DFT results

r2SCAN gives silver bichromate (Ag2Cr2O7) (P-1) a net spin moment of 0.00 μB/atom. r2SCAN predicts that Li3LaSb2 (P-3m1) has a net spin moment of 0.00 μB/atom. r2SCAN+U predicts that BaNd2MnO5 (I4/mcm) (remark: 4f moments left out) has a net spin moment of 0.00 μB/atom. r2SCAN predicts that Ba2Ge (Fm-3m) has a net spin moment of 0.00 μB/atom.